Simulation summary

Formula & Symmetry & Theory & Result \\
\hline
MgPd$_4$Cu & C2/m & DFT-r2SCAN & interband ε2 (3 eV) 9.6; interband ε2 (5 eV) 5.7 \\
IrPdGa$_2$ & P4/mmm & DFT-r2SCAN & interband ε2 (0.5 eV) 16; interband ε2 (0.75 eV) 17; interband ε2 (1 eV) 15; interband ε2 (1.25 eV) 12; interband ε2 (1.5 eV) 13; interband ε2 (2 eV) 16 \\
V4C3 & R-3m & DFT-r2SCAN & interband ε2 (3 eV) 18; interband ε2 (5 eV) 9.6 \\
MgPd$_2$Sb$_2$ & Pmmn & DFT-r2SCAN & interband ε2 (0.5 eV) 89; interband ε2 (0.75 eV) 53; interband ε2 (1 eV) 39; interband ε2 (1.25 eV) 30; interband ε2 (1.5 eV) 19; interband ε2 (2 eV) 12 \\
TiVMn$_2$ & P4/mmm & DFT-r2SCAN & interband ε2 (3 eV) 18; interband ε2 (5 eV) 11 \\
Ti3Al & Pm-3n & DFT-r2SCAN & interband ε2 (3 eV) 13; interband ε2 (5 eV) 7.3 \\
Y$_5$PtSe$_4$ & I4/mmm & DFT-r2SCAN & interband ε2 (0.5 eV) 57; interband ε2 (0.75 eV) 45; interband ε2 (1 eV) 18; interband ε2 (1.25 eV) 9.3; interband ε2 (1.5 eV) 6.3; interband ε2 (2 eV) 4.6 \\
Sr$_2$Cu$_3$InSn$_4$ & P$\bar{4}$m2 & DFT-r2SCAN & interband ε2 (3 eV) 17; interband ε2 (5 eV) 6.5 \\
Ti$_6$KS$_8$ & P$\bar{3}$ & DFT-r2SCAN & interband ε2 (3 eV) 4.6; interband ε2 (5 eV) 6.7 \\
Zr4AgAu3 & P4mm & DFT-r2SCAN & interband ε2 (0.5 eV) 9.0; interband ε2 (0.75 eV) 10; interband ε2 (1 eV) 25; interband ε2 (1.25 eV) 29; interband ε2 (1.5 eV) 25; interband ε2 (2 eV) 24 \\
TiNbMn & Imma & DFT-r2SCAN & interband ε2 (0.5 eV) 50; interband ε2 (0.75 eV) 52; interband ε2 (1 eV) 42; interband ε2 (1.25 eV) 41; interband ε2 (1.5 eV) 40; interband ε2 (2 eV) 32 \\
Mg$_2$Hf$_2$Ir$_3$ & R$\bar{3}$m & DFT-r2SCAN & interband ε2 (0.5 eV) 59; interband ε2 (0.75 eV) 43; interband ε2 (1 eV) 41; interband ε2 (1.25 eV) 27; interband ε2 (1.5 eV) 19; interband ε2 (2 eV) 16 \\
Ca$_3$RhZn$_3$ & C2/m & DFT-r2SCAN & interband ε2 (0.5 eV) 79; interband ε2 (0.75 eV) 42; interband ε2 (1 eV) 30; interband ε2 (1.25 eV) 21; interband ε2 (1.5 eV) 17; interband ε2 (2 eV) 12 \\
KPtSn$_3$ & I4mm & DFT-r2SCAN & interband ε2 (0.5 eV) 59; interband ε2 (0.75 eV) 53; interband ε2 (1 eV) 32; interband ε2 (1.25 eV) 18; interband ε2 (1.5 eV) 17; interband ε2 (2 eV) 12 \\
PuNi$_2$Si$_2$ & I4/mmm & DFT-r2SCAN & interband ε2 (3 eV) 11; interband ε2 (5 eV) 8.7 \\
LaSc$_2$Au$_3$ & P4/mmm & DFT-r2SCAN & interband ε2 (0.5 eV) 49; interband ε2 (0.75 eV) 41; interband ε2 (1 eV) 41; interband ε2 (1.25 eV) 21; interband ε2 (1.5 eV) 14; interband ε2 (2 eV) 9.4 \\
Ti$_4$AlCN$_2$ & P6$_3$/mmc & DFT-r2SCAN & interband ε2 (0.5 eV) 36; interband ε2 (0.75 eV) 25; interband ε2 (1 eV) 34; interband ε2 (1.25 eV) 66; interband ε2 (1.5 eV) 25; interband ε2 (2 eV) 22 \\
Mg3Ni6Si5 & Pmmn & DFT-r2SCAN & interband ε2 (0.5 eV) 106; interband ε2 (0.75 eV) 45; interband ε2 (1 eV) 33; interband ε2 (1.25 eV) 22; interband ε2 (1.5 eV) 16; interband ε2 (2 eV) 14 \\
La$_6$ON$_5$ & C2/m & DFT-r2SCAN & interband ε2 (0.5 eV) 0.61; interband ε2 (0.75 eV) 0.17; interband ε2 (1 eV) 0.08; interband ε2 (1.25 eV) 0.07; interband ε2 (1.5 eV) 0.36; interband ε2 (2 eV) 2.5 \\
Y$_3$Rh$_2$IrZn$_3$ & P$\bar{6}$2m & DFT-r2SCAN & interband ε2 (3 eV) 14; interband ε2 (5 eV) 6.9 \\
TiAu$_2$Zn$_2$ & Cmcm & DFT-r2SCAN & interband ε2 (3 eV) 15; interband ε2 (5 eV) 9.4 \\
Mn$_4$Zn$_5$ & I4/mmm & DFT-r2SCAN & interband ε2 (3 eV) 17; interband ε2 (5 eV) 9.5 \\
CaNi4Si4 & I4/m & DFT-r2SCAN & interband ε2 (3 eV) 14; interband ε2 (5 eV) 10 \\
RhPd$_3$B$_2$ & Pm & DFT-r2SCAN & interband ε2 (0.5 eV) 41; interband ε2 (0.75 eV) 23; interband ε2 (1 eV) 14; interband ε2 (1.25 eV) 16; interband ε2 (1.5 eV) 17; interband ε2 (2 eV) 15 \\
Ba1 Te2 Y1 & R3m, no. 160 & r²SCAN+rVV10 & interband ε2 (0.5 eV) 4.4; interband ε2 (0.75 eV) 17; interband ε2 (1 eV) 8.9; interband ε2 (1.25 eV) 4.3; interband ε2 (1.5 eV) 3.0; interband ε2 (2 eV) 1.2 \\
PtCu$_4$Au$_4$ & I4/mmm & DFT-r2SCAN & interband ε2 (0.5 eV) 60; interband ε2 (0.75 eV) 43; interband ε2 (1 eV) 45; interband ε2 (1.25 eV) 26; interband ε2 (1.5 eV) 18; interband ε2 (2 eV) 13 \\
RuZn$_7$ & Fm$\bar{3}$m & DFT-r2SCAN & interband ε2 (3 eV) 23; interband ε2 (5 eV) 8.5 \\
Ca$_2$RhAl$_3$ & P6$_3$/mmc & DFT-r2SCAN & interband ε2 (0.5 eV) 51; interband ε2 (0.75 eV) 26; interband ε2 (1 eV) 25; interband ε2 (1.25 eV) 22; interband ε2 (1.5 eV) 22; interband ε2 (2 eV) 20 \\
Ba$_2$FeRhO$_6$ & Fm$\bar{3}$m & r²SCAN+U & interband ε2 (0.5 eV) 1.9; interband ε2 (0.75 eV) 0.42; interband ε2 (1 eV) 1.2; interband ε2 (1.25 eV) 4.4; interband ε2 (1.5 eV) 5.4; interband ε2 (2 eV) 5.5 \\
Sr2Rh9B6 & P6/mmm & DFT-r2SCAN & interband ε2 (0.5 eV) 9.1; interband ε2 (0.75 eV) 14; interband ε2 (1 eV) 18; interband ε2 (1.25 eV) 26; interband ε2 (1.5 eV) 25; interband ε2 (2 eV) 16 \\
Ti$_5$NbIn$_4$ & P4/mmm & DFT-r2SCAN & interband ε2 (0.5 eV) 39; interband ε2 (0.75 eV) 39; interband ε2 (1 eV) 34; interband ε2 (1.25 eV) 30; interband ε2 (1.5 eV) 30; interband ε2 (2 eV) 21 \\
Ba$_3$LaAg$_4$ & P4/mmm & DFT-r2SCAN & interband ε2 (0.5 eV) 43; interband ε2 (0.75 eV) 16; interband ε2 (1 eV) 9.6; interband ε2 (1.25 eV) 7.6; interband ε2 (1.5 eV) 6.4; interband ε2 (2 eV) 7.5 \\